* single Ru adatom on 3% biaxially tensile-strained Ir(111): PBEsol (remark: the same calculation in r2SCAN+rVV10 missed its lab check on metal adatoms; functionals disagree on its spin) atomic adsorption energy with respect to the isolated atom (negative means binding) -6.264 eV
* β-Si3N4(0001) with 6.0 NH2 and 6.0 NH per nm², C atom (in C6H18N3Sn; bonded to 3 H and N; one of 6 alike) of the adsorbed product of the step N-H* + Sn(NMe2)4 → N-Sn(NMe2)3* + HNMe2, coverage 0.67 per nm²: PBEsol ΔSCF on r2SCAN+rVV10 geometries (remark: its lab check passed, but had no case like this; the product may have lower forms) C 1s XPS binding energy referred to the vacuum level of the surface before adsorption and calibrated to a single measured peak 289.96 eV
* K atom dissolved interstitially in amorphous ZrSiO4, charge state q = +1, arithmetic mean over cells: PBEsol on r2SCAN geometries (remark: not checked against measurements; a learned potential made the glass) ΔE‡ for 10 Å migration from the lowest-energy site 2.74 eV
* CuAl2 (#140), stoichiometric compound: RPBE + transition-state theory with r2SCAN vibrations (remark: the same calculation in r2SCAN missed its lab check on diffusion in compounds; a lower path may exist) Arrhenius activation energy of the basal-plane mass-transport diffusion coefficient of complete formula units (not a tracer coefficient) at 300 °C 1.92 eV, lg(D⊥c/(cm²/s)) for net, non-tracer transport of complete formula units, T = 100 °C -25.8, lg(D⊥c/(cm²/s)) for net, non-tracer transport of complete formula units, T = 300 °C -16.7, lg(D⊥c/(cm²/s)) for net, non-tracer transport of complete formula units, T = 400 °C -14.2
* organosilicate glass (SiCOH) with two methyl groups to three Si (modelled as Si27C18O45H54), reaction Si-CH3 + HBr → Si-Br + CH4 of one molecule with one Si-CH3 bond, at one 1.85 Å bond picked for a low transition state, with the attacked Si bonded to 3 O and 1 C, and the leaving C to 3 H and 1 Si at angles of 110°, 111° and 112° to the bond, with the molecule beside it, before it reacts: r2SCAN+rVV10 (remark: the glass is a bond-switching model) Bader atomic charge Q of the attacked silicon centre 3.15 e, Bader charge of the leaving carbon -0.73 e, Bader charge on the Br atom of the molecule -0.22 e, q_Bader(transferred H) 0.22 e
* amorphous ternary oxide containing indium and gallium in a mole ratio of 1 to 5, Ga atom (neighbours O at 1.84, 1.87, 1.90 and 1.98 Å; nearest metal In at 2.96 Å; 4.84 Å from the defect) at an O vacancy holding one H (charge 0; as H on metal; the missing O was bonded to 3 Ga; nearest metals Ga at 1.6 Å, Ga at 1.9 Å, Ga at 2.3 Å, Ga at 3.4 Å and Ga at 3.6 Å): HSE06 on r2SCAN geometries (remark: a learned potential made the glass; this form is never the stable one in HSE06) Ns↑ − Ns↓ in the atom's PAW sphere 0.005 electrons, p-orbital spin population in the atom's PAW sphere 0.006 electrons, spin-up minus spin-down d occupation in the atom's PAW sphere 0.005 electrons
* an O vacancy in amorphous In-Ga-Zn oxide (In:Ga:Zn = 1:2:1), 171-atom sample no. 8, Fermi level at the conduction band minimum, against ½O2: r2SCAN (remark: a learned potential made the glass; not checked against measurements; corrected for the glass's own relaxation) E_form,min + E_mig (long-range), charge +2 3.76 eV
* •Si≡Si3 defect near the Al2O3/Si(001) interface, 0.5 Å into the Si from interface 2, the lower (001) face of Si against Al2O3, total charge +1, reaction: Si-H + H on an anion → bare Si + H2: HSE06 (remark: one path at one site in one model; this method missed its lab check) E(initial) w.r.t. isolated neutral DB + gas-phase H2 + hole at E_VBM(Si) -1.81 eV, saddle-point energy measured from the separated neutral dangling bond, H2 in vacuum and a hole at the valence band maximum of silicon 0.18 eV, final-state energy relative to the isolated neutral dangling bond, gas-phase H2 and a hole at the Si VBM -0.09 eV
* Mg and Ge co-doped wurtzite GaN (25% and 25% of cation sites, respectively), 0 GPa, Ga24Mg12Ge12N48 quasirandom supercell, single configuration: r2SCAN+rVV10 calculated density 5.257 g/cm3, effective polar phonon frequency (⊥ c) 541 cm⁻¹, ω_eff,∥ of the polar phonons (∥ c) 522 cm⁻¹
* isolated neutral Cr–Xe atom pair, lowest-lying state found, measured from the free-atom dissociation limit: scalar-relativistic r2SCAN (remark: not checked against measurements) potential energy of interaction with the atoms 1.3 Å apart 54.55 eV, potential energy of interaction with the atoms 1.4 Å apart 37.23 eV, potential energy of interaction with the atoms 1.5 Å apart 25.67 eV, potential energy of interaction with the atoms 1.6 Å apart 17.84 eV, potential energy of interaction with the atoms 1.8 Å apart 8.810 eV, potential energy of interaction with the atoms 2 Å apart 4.271 eV
* unmodified (001) face of monoclinic-phase HfO2, etch step *HfBr + HBr(g) → *HfBr-Br + H (on 1 O) (HBr splitting its H-Br bond; once the site has reacted with 1 HBr), periodic surface cell, 1.06 nm² in area: HSE06-D3(BJ)//r2SCAN+rVV10 (remark: not checked against measurements; the surface is metastable, as it has a lower form) adsorption energy of the unreacted molecule (negative = exothermic) -0.57 eV, energy of the product relative to the separated reactants -1.33 eV
* Si(111) surface with each topmost Si atom bonded to one H atom, etch step (*Si)SiHF2 + HCl(g) → *SiH + SiHClF2(g) (HCl breaking the last Si-Si back bond), simulation box with 1.15 nm² in-plane area: transition-state theory on r2SCAN+rVV10 (remark: this method missed its lab check on barriers) log10 of the elementary-step rate per free surface site in s⁻¹ from the gas at p = 1 Torr and T = 25 °C -16.7, log10 of the elementary-step rate per free surface site in s⁻¹ from the gas at p = 1 Torr and T = 250 °C -8.6, log10 of the elementary-step rate per free surface site in s⁻¹ from the gas at p = 1 Torr and T = 600 °C -4.2, log₁₀ of the surface reaction rate constant k (s⁻¹) from the adsorbed state at 25 °C -10.3, log₁₀ of the surface reaction rate constant k (s⁻¹) from the adsorbed state at 250 °C -1.1